First-principles data

| crystal | theory | energy of the rocksalt phase relative to this phase [meV per atom] |
|---|---|---|
| wurtzite lithium bromide | r²SCAN | 7 |